a-InZnO (In:Zn = 2:1), Zn atom (bonded to 4 O; 3.85 Å from the defect) at an O vacancy (charge 0; the missing O was bonded to 3 In; nearest metals In at 1.7 Å, In at 2.1 Å, In at 3.4 Å, In at 3.6 Å and In at 3.8 Å); DFT-r2SCAN (remark: such values missed their lab check; a learned potential made the glass; it may ionize in a larger cell); ⁶⁷Zn NQCC (C_Q): 23.5 MHz; asymmetry parameter η of the electric field gradient tensor: 0.23
vanadium nitride VN (No. 225), under (001)[110] shear, all other stress components relaxed; DFT-r2SCAN (remark: in r2SCAN the structure is unstable, or nearly so, even before it's strained; run without spin, though a magnetic state lies lower at the highest stress); relative volume change at 40.2% shear strain: 2.0 %; relative volume change at 42% shear strain: 6.6 %
a-InZnO (In:Zn = 1:5), O atom (bonded to 4 Zn; 3.46 Å from the defect) at an O vacancy holding two H (charge +2; as one H on metal and a hydroxyl; the missing O was bonded to 4 Zn; nearest metals Zn at 1.7 Å, Zn at 2.0 Å, Zn at 2.2 Å, Zn at 2.6 Å and In at 3.1 Å); DFT-r2SCAN (remark: such values missed their lab check; a learned potential made the glass; includes a lasting rearrangement of the glass); electric quadrupole coupling constant C_Q of the O-17 nucleus: -1.18 MHz; asymmetry parameter η of the electric field gradient tensor: 0.49
amorphous 5:1:3 indium-gallium-zinc oxide, nearest metal to an H on metal at an O vacancy holding one H (charge -1; with two electrons trapped on metals); LAK ΔSCF on r2SCAN geometries (remark: not checked against measurements; a learned potential made the glass; without the cell's charged background, about 0.2 eV higher per unit of positive charge; most sites may ionize in a larger cell; most sites are probably less stable than at charge +1); In 3d BE shift vs. the defect-free film's In mean (average of 5 In sites): -0.18 eV; In 3d BE shift vs. the defect-free film's In mean (lowest of 5 In sites): -0.45 eV; In 3d BE shift vs. the defect-free film's In mean (highest of 5 sites occupied by In): 0.10 eV; Zn 2p BE shift vs. the defect-free film's Zn mean (average of 10 Zn sites): -0.17 eV; Zn 2p BE shift vs. the defect-free film's Zn mean (lowest of 10 Zn sites): -0.66 eV; Zn 2p BE shift vs. the defect-free film's Zn mean (highest of 10 sites occupied by Zn): 0.66 eV
amorphous Ta2O5 surface with OH at an areal density of 4.7 nm⁻², surface O atom (bonded to 2 Ta, and to Hf of the adsorbate; 1.9 Å below the adsorbate-free surface's top heavy atom; one of 2 alike) beside the adsorbed product of the step O-Hf(C5H5)(NMe2)2* + H2O → O-Hf(C5H5)(NMe2)(OH)* + HNMe2 (earlier: HfCp(NMe2)3 binds at O-H and loses NMe2 as HNMe2), surface coverage 0.79 nm⁻²; r2SCAN on r2SCAN+rVV10 geometries (remark: one small patch, and a learned potential made the glass; the surface is metastable, as it has a lower form; the product may have lower forms); Bader effective charge of oxygen in the ground state: -1.27 e; Bader charge of O with the core hole (hole charge included): -0.79 e; full span of initial-state O 1s XPS shifts within the set of like atoms (highest − lowest): 0.28 eV
H/Ge(100)-(2×1) with H-Ge-Ge-H dimers, etch step (*Ge)2(*GeH)Ge• + CF3I(g) → (*Ge)2(*GeH)GeI + CF3(g) (the dangling bond taking I from CF3I), cell area 1.28 nm²; r2SCAN+rVV10 (remark: this method missed its lab check on barriers; no saddle was found; semilocal DFT tends to lower or remove radicals' barriers; the barrier from the intact adsorbed state is unknown); E_act (measured from the beginning of the reaction pathway): 0.00 eV; overall activation barrier including desorption (largest uphill energy difference from any state to a later one): 0.13 eV
gas-phase reaction RuCl3 → RuCl2 + Cl; a collision-limit estimate on CCSD(T)//PBE0-D3(BJ) (remark: not checked against measurements; spin-orbit coupling is treated only roughly; the program warned about an electronic state); log10 of an upper bound on the high-pressure rate constant in s⁻¹ at 200 °C: -9.9; log10 of an upper bound on the high-pressure rate constant in s⁻¹ at 300 °C: -5.5; log10 of an upper bound on the high-pressure rate constant in s⁻¹ at 400 °C: -2.4
halite-structure MgO with 2 Ga at Mg sites plus 1 Mg vacancy, 16 formula units per cell, lowest-energy arrangement among those sampled, no residual stress, space group I4/mmm, pseudocubic axes a ≤ b ≤ c, single domain, 0 K, constant-strain conditions; DFT-PBEsol (remark: the same calculation in r2SCAN+rVV10 missed its lab check; r2SCAN+rVV10 misses the rise in permittivity seen in real (Be,Mg)O films); directionally averaged static relative permittivity ε_r: 12.3; static k-value in the a direction: 10.6; static dielectric constant along b: 10.6; static dielectric constant along c: 15.7
single Al adatom at an Ag-substituted A-type step of Al(111), with every second edge atom replaced by Ag; transition-state theory on RPBE with r2SCAN+rVV10's prefactor (remark: the same calculation in r2SCAN+rVV10 missed its lab check on barriers; the adatom is metastable, as it's lower once it enters or rearranges the surface; the added element's arrangement is assumed; the prefactor is assumed, and may be tenfold off; only a scale, as the barrier is under 3 kT); Γ_ex per path for step descent at 25 °C: 9.6e+11 s⁻¹; Γ_ex per path for step descent at 100 °C: 1.2e+12 s⁻¹; Γ_ex per path for step descent at 250 °C: 1.5e+12 s⁻¹; Γ_ex per path for step descent at 400 °C: 1.8e+12 s⁻¹
reaction Ru(Me-amd)2(CO)2* → Ru(CH3NC(CH3)NCH2)(Me-amd)(CO)2* + H* on Al-terminated RuAl(100) precovered with 1.9 CH3CH(CH2)CH3 per nm², 1.61 nm² cell, Me-amd: N,N'-dimethylacetamidinate; rev-vdW-DF2 (remark: this method missed its lab check on clean surfaces' barriers); activation energy (E_a) relative to the adsorbed reactant state: 1.17 eV
amorphous 10:1:1 indium-gallium-zinc oxide, Ga atom (bonded to 4 O at 1.82 to 1.91 Å), non-defective cell, melt-quench realization 5; LAK on r2SCAN geometries (remark: such values missed their lab check; a learned potential made the glass); C_Q (e²qQ/h) of ⁷¹Ga: 18.7 MHz
amorphous 4:1:1 indium-gallium-zinc oxide, O atom (bonded to 3 In and 1 Zn; 2.96 Å from the defect) at interstitial H (charge +1; as a hydroxyl; nearest metals Zn at 2.3 Å, Ga at 2.5 Å, In at 2.6 Å, In at 3.4 Å and In at 3.4 Å); DFT-r2SCAN (remark: not checked against measurements; a learned potential made the glass; includes a lasting rearrangement of the glass; without the cell's charged background, about 0.2 eV higher per unit of positive charge; with the core hole its sign may differ); initial-state chemical shift of the O 1s binding energy from its mean in the defect-free film: 0.12 eV; initial-state O 1s core-level binding energy shift relative to the same atom in the defect-free structure: -0.04 eV
substitutional Re on the Ru site in amorphous Ru37Ta37N26, averaged over the different sites; PBEsol on r2SCAN geometries (remark: not checked against measurements; a learned potential made the glass; only 1 site gave a value; sites were chosen for an easy hop of the host's atom); E_b(solute–V_Ru), neighbouring pair, positive for attraction: -0.07 eV; vacancy-assisted diffusion activation energy measured from the Ru self-diffusion value (difference of migration barriers, less the binding to the vacancy): 0.19 eV
CH3CH2I adsorbed on Rh(111) precovered with 2.5 Me-amd per nm², 1.57 nm² cell, Me-amd: N,N'-dimethylacetamidinate; rev-vdW-DF2; d(I_ads–Rh_surf), shortest: 2.69 Å; longest carbon-hydrogen bond length in the adsorbate: 1.11 Å; intramolecular C–C bond length of the adsorbed species: 1.51 Å; d(C–I) in the adsorbate: 2.30 Å
hydroxylated monoclinic HfO2(-111), with 2.3 terminal OH and 2.3 bridging OH per nm², band of the antisymmetric Hf-O stretch of O bonded to four Hf (one mode per cell) at the reacting site before the step (O)2HfCl2* + H2O → (O)2HfCl(OH)* + HCl (earlier: HfCl4 binds at O-H and loses Cl as HCl, then the grafted group loses Cl as HCl to another O-H), 1.3 nm² cell; DFT-PBEsol (remark: such values missed their lab check in r2SCAN+rVV10; less sure, as it couples to atoms that were held); band position (harmonic approximation): 550 cm^-1
a-SiO2 with 4.1 surface OH sites per nm², band of the antisymmetric deformation of CH3 bonded to N (mixed with the antisymmetric deformation of CH3 bonded to C; scissor of CH2 bonded to C and N; 4 modes per cell) at the reacting site before the step (O)2Hf(NEtMe)2* + H2O → (O)2Hf(NEtMe)(OH)* + HNEtMe (earlier: Hf(NEtMe)4 binds at O-H and loses NEtMe as HNEtMe, then the grafted group loses NEtMe as HNEtMe to another O-H), 1.5 nm² surface cell; r2SCAN+rVV10 (remark: such values missed their lab check in r2SCAN+rVV10; one small patch, and a learned potential made the glass); intensity-weighted mean harmonic frequency: 1478 cm^-1; vibrational wavenumber in the harmonic approximation with hydrogen exchanged for deuterium: 1063 cm^-1
alpha-Al2O3, Ag(i) center, M_tot = 0 μ_B at q = +1, M_tot = 1 μ_B at q = 0; DD-r2SCAN (remark: the same atoms are lower as another defect; one charge is never the lowest (negative U); such values missed their lab check); E_abs for electron photoemission to the conduction band from q = 0 (vertical): 3.84 eV; classical (Franck-Condon) emission energy for radiative hole capture at charge 0: 6.31 eV
gaseous MgCp(tBu)⁺, doublet, cation of: (tert-butyl)(cyclopentadienyl)magnesium; ωB97X-D3(BJ); zero-point energy: 5.542 eV
Al7BN8 (No. 8), Ni(i) center, alloy with ordered site occupancies; DFT-HSE06; closest nickel–nitrogen distance, charge state +2: 1.82 Å; closest nickel–boron distance, charge state +1: 1.85 Å; closest nickel–boron distance, charge state 0: 1.79 Å; closest nickel–boron distance, charge state -2: 1.91 Å
BN (No. 216), C(B)-O(N) complex, most stable geometry for each charge state; DD-r2SCAN (remark: not checked against measurements); acceptor ionization energy (0/-1): 5.97 eV; shift per unit pressure of the (0/-1) defect level measured from the valence band edge, E_T − E_V: 28 meV/GPa; pressure dependence of the (0/-1) level depth below E_C, d(E_C − E_T)/dP: -24 meV/GPa
amorphous 1:1:4 indium-gallium-zinc oxide, Ga atom (bonded to 5 O; 3.30 Å from the defect) at interstitial H (charge -1; as a hydroxyl; nearest metals Zn at 2.3 Å, Zn at 2.5 Å, Zn at 2.5 Å, Zn at 2.6 Å and Zn at 2.9 Å); DFT-r2SCAN (remark: such values missed their lab check; a learned potential made the glass; metals trap two of the electrons, and in HSE06 such forms are almost never as stable as charge +1; includes a lasting rearrangement of the glass); C_Q (e²qQ/h) of ⁷¹Ga: 17.6 MHz; asymmetry parameter η of the electric field gradient tensor: 0.46
rutile GeO2, Ga(Ge) center, charge 0, spin 1/2, about Cs symmetry, nucleus: Ge with 6 O at 1.83 to 2.00 Å, 2.0 Å from the atom with the most spin; DD-PBE0 on HSE06 geometries (remark: the sign means little, as η is near 1); C_Q(⁷³Ge): 18.7 MHz
orthorhombic Pca2₁ Hf0.5Zr0.5O2, on a (011) polar-phase template at +3% epitaxial strain, in its own energetically favored orientation, one Hf16Zr16O64 quasirandom configuration; r2SCAN+rVV10 (remark: not checked against measurements); shortest edge length of the pseudo-cubic unit cell: 5.053 Å; middle pseudocubic lattice parameter: 5.096 Å; max(a_pc, b_pc, c_pc): 5.408 Å
hydroxylated β-Ga2O3(010), with 5.8 terminal OH and 5.8 bridging OH per nm², O atom (in C4H10GaO3; bonded to C and O) of the adsorbed product of the step O-GaEt2* + O3 → O-GaEt(CH2CH2-OOOH)* (earlier: GaEt3 binds at O-H and loses Et as C2H6), coverage 0.73 per nm²; r2SCAN on r2SCAN+rVV10 geometries (remark: the product may have lower forms; less sure, as electrons probably drifted into a level that the hole pulls down); Bader charge of O with the core hole (hole charge included): -0.37 e; screening electrons gained by the adsorbate with the core hole (Bader count, which overstates charge transfer): 0.16